Compound & Symmetry & System & Functional & Result & experiment \\
\hline
CaGa2As2 & P63/mmc & Bi substituting for As, 6.25% Bi & DFT (r2SCAN) & lattice constant a 4.005 Å; lattice constant c 16.77 Å; mean distance from the doped site to its 3 nearest neighbours 2.682 Å; change in volume per atom 1.759 % & - \\
Sc$_{2}$Mn$_{3}$Al & R$\bar{3}$m & substitutional Lu impurity at the Sc site (Lu$_{Sc}$), substitution level 1/8 & DFT (r2SCAN) & lattice constant a 4.882 Å; lattice constant c 12.77 Å; mean distance from the doped site to its 16 nearest neighbours 2.979 Å; change in volume per atom 0.828 % & - \\
W$_{3}$MoSe$_{5}$Te$_{3}$ & P1 & - & r2SCAN+rVV10 & lattice constant a 3.387 Å; lattice constant b 5.852 Å; lattice constant c 14.12 Å & - \\
Cs3Au2I & P4/mmm & - & DFT (r2SCAN) & lattice constant a 4.413 Å; lattice constant c 13.14 Å & - \\
RuIr$_{2}$Cu$_{2}$Al$_{4}$ & C2 & substitutional Mn impurity at the Ru site (Mn$_{Ru}$), substitution level 1/4 & DFT (r2SCAN) & lattice constant a 5.690 Å; lattice constant b 5.692 Å; lattice constant c 9.153 Å; mean distance from the doped site to its 8 nearest neighbours 2.453 Å; change in volume per atom -0.624 % & - \\
Ag11SnP4Se16 & Cm & - & DFT (PBEsol) & lattice constant a 13.44 Å; lattice constant b 16.59 Å; lattice constant c 9.437 Å & - \\
WV2O6 & P42/mnm & Se substituting for V, 1 in 8 & DFT (r2SCAN) & lattice constant a 4.648 Å; lattice constant c 8.969 Å; mean distance from the doped site to its 6 nearest neighbours 2.080 Å; change in volume per atom 2.371 % & - \\
MgLa$_{2}$VO$_{6}$ & R$\bar{3}$ & - & DFT (r2SCAN) & lattice constant a 5.572 Å; lattice constant c 13.26 Å & - \\
Nb$_{8}$Pd & Fmmm & - & DFT (r2SCAN) & lattice constant a 4.624 Å; lattice constant b 9.907 Å; lattice constant c 13.85 Å; density 8.897 g/cm³; mean distance to the nearest neighbour 2.816 Å; shortest distance between two atoms 2.799 Å & - \\
cobalt titanium trioxide (CoTiO$_{3}$) & R$\bar{3}$ & - & DFT (r2SCAN) & lattice constant a 5.057 Å; lattice constant c 13.84 Å; density 5.034 g/cm³; mean distance to the nearest neighbour 1.910 Å; mean distance from Ti to its 6 nearest neighbours 1.985 Å & a = 5.066, c = 13.918 Å (ilmenite type, 298 K, X-ray diffraction), density = 5 g/cm³ \\
HfNiAl & P$\bar{6}$2m & - & DFT (r2SCAN) & lattice constant a 6.835 Å; lattice constant c 3.417 Å & - \\
Sr$_{2}$CaWN$_{4}$ & Pmn2$_{1}$ & substitutional Nb impurity at the W site (Nb$_{W}$), substitution level 1/4 & DFT (r2SCAN) & lattice constant a 7.698 Å; lattice constant b 6.870 Å; lattice constant c 5.651 Å; mean distance from the doped site to its 4 nearest neighbours 1.958 Å; change in volume per atom 0.758 % & - \\
zirconium orthogermanate (ZrGeO$_{4}$) & I4$_{1}$/a & substitutional Zn impurity at the Zr site (Zn$_{Zr}$), substitution level 1/8 & DFT (r2SCAN) & lattice constant a 4.865 Å; lattice constant c 10.66 Å; mean distance from the doped site to its 8 nearest neighbours 2.256 Å; change in volume per atom 0.271 % & - \\
Pd15AgSn4 & P4/mmm & - & DFT (r2SCAN) & lattice constant a 4.005 Å; lattice constant c 19.85 Å & - \\
NbPt2 & Immm & In substituting for Pt, 1 in 18 & DFT (r2SCAN) & lattice constant a 2.821 Å; lattice constant b 3.994 Å; lattice constant c 8.526 Å; mean distance from the doped site to its 12 nearest neighbours 2.869 Å; change in volume per atom 1.240 % & - \\
rubidium hexafluororuthenate(V) (RbRuF$_{6}$) & - & film, in (11$\bar{2}$0) orientation,, with a thickness of about 8 Å & DFT (PBEsol) & lattice constant a 5.160 Å; lattice constant b 6.784 Å; mean distance to the nearest neighbour 1.997 Å; height between the outermost atoms 6.644 Å & - \\
Cs2BaCd2Te4 & P-1 & Se substituting for Te (3-fold site), 1 in 12 & DFT (r2SCAN) & lattice constant a 4.784 Å; lattice constant b 9.251 Å; lattice constant c 9.442 Å; mean distance from the doped site to its 3 nearest neighbours 2.779 Å; change in volume per atom -1.034 % & - \\
HfZrC & P3m1 & - & DFT (r2SCAN) & lattice constant a 3.304 Å; lattice constant c 5.380 Å; density 9.199 g/cm³; mean distance to the nearest neighbour 2.282 Å; shortest distance between two atoms 2.271 Å & - \\
Zr$_{5}$Te$_{4}$ & I4/m & substitutional Ta impurity at the Zr site (Ta$_{Zr}$) (12-fold site), 4% Ta doping & DFT (r2SCAN) & lattice constant a 10.82 Å; lattice constant c 3.883 Å; mean distance from the doped site to its 12 nearest neighbours 3.102 Å; change in volume per atom -0.598 % & - \\
Ti8C5 & R-3m & Al substituting for Ti (3-fold site), 1 in 16 & DFT (r2SCAN) & lattice constant a 6.114 Å; lattice constant c 14.80 Å; mean distance from the doped site to its 3 nearest neighbours 2.147 Å; change in volume per atom -0.578 % & - \\
SrTa2O6 & Pnma & Hf substituting for Sr, 1 in 4 & DFT (r2SCAN) & lattice constant a 11.17 Å; lattice constant b 7.591 Å; lattice constant c 5.364 Å; mean distance from the doped site to its 8 nearest neighbours 2.281 Å; change in volume per atom -4.117 % & - \\
MgPdGa & P$\bar{6}$m2 & - & DFT (r2SCAN) & lattice constant a 4.360 Å; lattice constant c 2.982 Å & - \\
dilanthanum trisulfide (La$_{2}$S$_{3}$) & C2/m & - & hybrid DFT (HSE06) & lattice constant a 7.375 Å; lattice constant b 12.71 Å; lattice constant c 7.156 Å; β of the conventional cell 109.5 ° & - \\
magnesium aluminium oxide spinel & - & - & DFT (PBEsol) & lattice constant a 8.106 Å & a = 8.083 Å (spinel, quenched from 1473 K, X-ray diffraction) \\